1. ZnInGaO4 (#160), indium-site rhodium, under the most favourable growth conditions for the dopant, Δμ_Rh = -0.73 eV and Δμ_In = -2.98 eV relative to the elemental phases: r2SCAN with HSE06 band edges (remark: not checked against measurements) E_form at the VBM (q = +2) -1.66 eV, E_form at the VBM (q = +1) -1.11 eV, E_form at the VBM (q = 0) 0.25 eV, formation energy ΔEf with the Fermi level at the center of the bandgap 0.25 eV
2. SiH3N(C(CH3)(NCH3))(CH3)* → Me-amd* + SiH3* on the Si-terminated NiSi2(111) surface, Me-amd: N,N'-dimethylacetamidinate: r2SCAN+rVV10//rev-vdW-DF2 (remark: not checked against measurements) reaction energy at infinite separation of the adsorbed species -0.94 eV
3. amorphous gallium zinc oxide with an atomic Ga:Zn ratio of 1:1, O atom (bonded to 1 Ga and 2 Zn; 2.37 Å from the defect) at an O vacancy holding one H (charge +1; as H on metal; the missing O was bonded to 2 Ga and 2 Zn; nearest metals Zn at 1.8 Å, Zn at 2.0 Å, Ga at 2.5 Å, Zn at 3.0 Å and Ga at 3.0 Å): r2SCAN (remark: such values missed their lab check; a learned potential made the glass) ¹⁷O quadrupolar coupling constant C_Q 5.71 MHz, EFG tensor asymmetry 0.40
4. gaseous HfCl2(OSiH3), name: dichloro(siloxo)hafnium: ωB97M-V//ωB97X-D3(BJ) (remark: not checked against measurements) adiabatic electron affinity EA_ad 1.18 eV
5. the reaction (CH3)2NNH2* → CH3N(CH2)NH2* + H* on Mo(110) precovered with 1.8 CH2CHCHCH2 per nm², 1.12 nm² cell: RPBE//rev-vdW-DF2 energy barrier for the surface reaction from the adsorbed initial state 0.48 eV, TS energy shift, covered minus clean surface, gas-referenced 0.36 eV
6. dissociative electron attachment to gas-phase CFBr2I yielding F⁻ and CBr2I: PBE0-D3(BJ)//ωB97X-D3(BJ) (remark: not checked against measurements) thermodynamic threshold energy at 0 K 0.99 eV
7. O-site N dopant in a-Ga2O3, at an O site with original Ga–O bond lengths of 1.86, 1.94, 2.05 and 2.08 Å: DD-PBE0 (remark: a learned potential made the glass; not checked against measurements, and a related check on crystals missed; one site in one model) transition level ε(+/-) measured down from the CBM 1.93 eV, transition level ε(+/-) measured from the VBM 2.99 eV
8. CaF2-type PtGa2, single-crystalline, (111) top surface, I ∥ [10-1], specularity parameter p = 0 at all surfaces: r2SCAN + a Boltzmann size-effect model (remark: not checked against measurements; its bulk resistivity comes from a calculation that missed its lab check) ρ_film (5 nm, 295 K) 19.3 μΩ cm, ρ_film (10 nm, 295 K) 14.8 μΩ cm, ρ_film (20 nm, 295 K) 12.6 μΩ cm
9. dissociative attachment of a free electron to SiCl2Br (gas phase, products SiCl2⁻ and Br): r2SCAN-D4//ωB97X-D3(BJ) (remark: not checked against measurements) thermodynamic threshold energy at 0 K 1.13 eV
10. a free-standing (101) film of 6 cation layers cut from tetragonal (P42/nmc) HfO2, indexed on a 3.6 × 3.6 × 5.2 Å cell, bare, doped with 1 Mg for Hf and 1 O vacancy per 45 Å² cell, dopants in the outermost cation layer: r2SCAN+rVV10 (remark: not checked against measurements; includes the doped film's leaving its phase; the k-mesh can miss a band edge) ionisation potential of the dopant-side surface 6.62 eV, ionization energy I of the face farther from the dopants 4.59 eV, χ (dopant-side surface) 4.19 eV, electron affinity of the far surface 2.16 eV, computed electronic band gap (counting any surface states) 2.43 eV
11. the gas-phase reaction RuCp2 + SiCl(OSiH3)3 → RuCpCl + Si(OSiH3)3(cyclo[CHCHCHCHCH]), second reactant: a molecular model of a chloride; surface modeled: silica: ωB97M-V//ωB97X-D3(BJ) (remark: not checked against measurements; the saddle lies below the separated products) activation enthalpy at 298 K relative to the separated reactants on the singlet surface 215.9 kJ/mol
12. In-Ga-Zn oxide (amorphous, 4:2:3 metal atomic ratio), In atom (bonded to 5 O at 2.09 to 2.56 Å), pristine, quenched model 2: LAK on r2SCAN geometries (remark: such values missed their lab check, which had only other elements; a learned potential made the glass; the sign means little, as η is near 1) indium-115 quadrupolar coupling C_Q 151 MHz
13. Pt (#225), Al substituting for Pt at the unstable stacking fault for 1/6[11-2] slip on (111): RPBE on r2SCAN geometries (remark: not checked against measurements) E_seg at the site nearest the fault plane, negative for binding 0.018 eV, E_seg at the most stable site near the fault, negative for binding -0.035 eV
14. wurtzite-structure AlN containing 12.5 at.% zinc and 12.5 at.% silicon relative to total cations, fully relaxed, single Al36Zn6Si6N48 SQS, single domain: r2SCAN (remark: not checked against measurements) e33 piezoelectric coefficient 1.22 C/m2, e31 piezoelectric coefficient -0.53 C/m2, e15 piezoelectric coefficient -0.30 C/m2, piezoelectric modulus e31,f of a laterally clamped film -0.86 C/m2
15. amorphous Ta2O5 with an areal OH density of 4.7 groups/nm², reaction O-H* + AlMe3 → O-AlMe2* + CH4 (first ligand exchange), surface cell area 1.27 nm²: HSE06-D3(BJ)//r2SCAN+rVV10 (remark: not checked against measurements; one patch of a glass that a learned potential made) E_ads of the unreacted molecule (negative = bound) -1.89 eV, ΔE_rxn from the separated reactants to the separated products -2.92 eV, reaction energy at the most stable site found, from separated reactants to separated products -3.31 eV, pre-desorption reaction energy, from separated reactants to adsorbed products -3.14 eV, energy needed to release the adsorbed product into the gas phase 0.22 eV
16. clean silicon (100) surface with p(2×2) dimer buckling, band of the C-H stretch of CH3 bonded to N (one mode per cell) at the reacting site after the step Hf(NEtMe)4 → Hf(NEtMe)3* + NEtMe*, 1.2 nm² supercell: rev-vdW-DF2 (remark: the product may have lower forms) d_avg of the bonds involved in the stretching mode 1.108 Å
17. elementary step SiH3CH3* + * → SiH2CH3* + H* on TaSi2(10-12) with Si termination: RPBE//rev-vdW-DF2 (remark: a reactant or product has no intact minimum) transition-state energy referenced to the vapor-phase reactant 0.01 eV
18. gas-phase reaction Mo(OtBu)6 + NH3 → Mo(NH2)(OtBu)5 + tBuOH: ωB97M-V//PBE0-D3(BJ) (remark: not checked against measurements) ΔH_rxn at 298 K 43.0 kJ/mol, Gibbs free energy of reaction at 298 K and 1 bar 30 kJ/mol, Gibbs free energy of reaction at 500 K and 1 bar 21 kJ/mol, Gibbs free energy of reaction at 700 K and 1 bar 10 kJ/mol
19. Co (#225), diffusion of interstitial fluorine, ferromagnetic host, exposed to HF and H2 at 1 bar each, treated as a dilute solid solution with no compound precipitation: r2SCAN + harmonic transition-state theory on rescaled RPBE geometries and vibrations (remark: not checked against measurements; this functional tends to overestimate metals' moments) log10 P (permeability in atoms/m/s, T = 100 °C) -42.5, log10 P (permeability in atoms/m/s, T = 400 °C) -15.6, log10 P (permeability in atoms/m/s, T = 800 °C) -3.0
20. P21/c monoclinic phase of HfO2 with N dopants at 3.12% of anion sites and charge-neutralizing O vacancies at 1.56% of sites, Hf32O61N2 cell, energetically most favorable orientation of this phase when held to the polar phase's (111) plane at -2% equibiaxial strain: r2SCAN+rVV10 (remark: not checked against measurements; the monoclinic phase is strongly distorted) εr^S (static, mean) 20.1, out-of-plane static dielectric constant at constant strain, long axis about 55° and twofold axis about 55° off the film normal, the normal lying in its acute angle 20.5, direction-averaged optical permittivity 4.65, ε_min^S (static, smallest principal value) 14.9, intermediate principal component of the static permittivity tensor (clamped) 20.1, highest principal static k value at fixed strain 25.3
21. Al2O3 on the In-terminated InP(001) surface, mean line of the regular P atoms inside the InP in a stack: PBEsol on HSE06 geometries (remark: one small model of the interface) spread (standard deviation) of initial-state 2p core-level shifts among phosphorus atoms 0.04 eV
22. gas-phase dissociative ionization e⁻ + InMe(nBu) → InMe⁺ + nBu + 2 e⁻: r2SCAN-D4//ωB97X-D3(BJ) (remark: not checked against measurements) thermodynamic threshold energy at 0 K 8.15 eV
23. W substituting for Al at the Σ5 (310)[001] symmetric tilt grain boundary in CsCl-type IrAl, substituting for Al 2.0 Å from the boundary plane, one solute atom per 0.85 nm²: r2SCAN (remark: not checked against measurements) segregation energy from substitutional solution in the IrAl bulk (negative when the solute is bound) -1.98 eV
24. gas-phase dissociative electron attachment e⁻ + SiEt2Cl → SiEt2⁻ + Cl: PBE0-D3(BJ)//ωB97X-D3(BJ) (remark: not checked against measurements) thermodynamic threshold energy at 0 K 3.34 eV
25. the Σ13 (320)[001] symmetric tilt grain boundary in fcc Ir: r2SCAN (remark: this method missed its lab check) EGB 1.956 J/m2, excess volume per unit area 0.36 Å
26. clean Cu(111) surface, surface Cu atom (bonded to 9 Cu, and to C and Fe of the adsorbate; level with the adsorbate-free surface's top heavy atom; one of 2 alike) beside reacted Fe(CO)5 (split into C4FeO4 (on Cu) and CO (on Cu)), surface coverage 1.14 nm⁻²: r2SCAN on r2SCAN+rVV10 geometries (remark: other products may be lower) ground-state QTAIM charge of Cu 0.04 e, Bader atomic charge q(Cu) in the core-hole final state, hole charge counted 0.54 e
27. Ti-substituted Pca2₁ ZrO2, 6.25% of cation sites, biaxially strained (+1%) (001) film, single Zr30Ti2O64 SQS, coherent polarization reversal by exchange of the polar and nonpolar spacer layers: PBEsol (remark: not checked against measurements) energy barrier to polarisation reversal, ΔEb 14.9 meV per formula unit, energy of the polarization-reversed state with respect to the starting state, for a fixed dopant arrangement 0.0 meV per formula unit, spontaneous polarization Ps (half the switched charge along c) 48.0 μC/cm2
28. reaction Cu(hfac)2* → Cu(hfac)* + hfac* on Al-terminated θ-CuAl2(001) precovered with 2.7 CH3 per nm², 1.83 nm² cell, hfac: hexafluoroacetylacetonate: harmonic transition-state theory on optB88-vdW//rev-vdW-DF2 (remark: the same calculation in rev-vdW-DF2 missed its lab check on clean surfaces' barriers; the saddle has no imaginary mode on a rigid slab; the surface itself rearranges; may be too fast, as any rise to the separated fragments isn't counted) log10 γ (reaction probability per gas-phase collision with the surface, no blocking by the layer, 300 °C) 0.0
29. SiO2(101) (α-cristobalite, single SiOH: 4.9 nm⁻²), C atom (in C4H13N2Sn; bonded to 3 H and N; one of 4 alike) of the adsorbed product of the step O-Sn(NMe2)3* → O-SnH(NMe2)2* + MeN=CH2 (earlier: Sn(NMe2)4 binds at O-H and loses NMe2 as HNMe2), surface coverage 0.61 nm⁻²: HSE06 ΔSCF on r2SCAN+rVV10 geometries (remark: its lab check passed, but had no case like this; the product may have lower forms) C 1s XPS peak position on a binding-energy scale zeroed at the adsorbate-free surface's vacuum level and calibrated with one measured line 291.65 eV
30. Al(CH3CH(CH3)O)(CH3) adspecies on the Al-terminated (110) surface of Al3Ti: RPBE//rev-vdW-DF2 (remark: the same calculation in rev-vdW-DF2 missed its lab check) energy of formation from Al(s), CH4(g), H2O(g) and H2(g) 1.67 eV
31. NiAl (#221), aluminum-site tantalum: PBEsol (remark: not checked against measurements) relative formation energy of Ta (most stable site = 0) under extreme Ni-rich conditions, at which a native defect forms at no energy cost 0.00 eV, relative formation energy of Ta (most stable site = 0) under extreme Al-rich conditions, at which a native defect forms at no energy cost 0.00 eV, formation energy above that of the most favorable Ta site, for chemical potentials at the middle of their allowed range 0.00 eV
32. antipolar o-Hf0.5Zr0.5O2 (Pbca) doped with 12.5 cat.% V and with N on 6.25% of the anion sites, zero stress, one Hf14Zr14V4O60N4 special quasirandom structure (SQS): HSE06 on r2SCAN+rVV10 geometries (remark: not checked against measurements) highest occupied state relative to that of the ferroelectric Pca2_1 phase (anion alignment) -0.13 eV, E_CBM − E_CBM(polar Pca21 phase), aligned at the anions -0.15 eV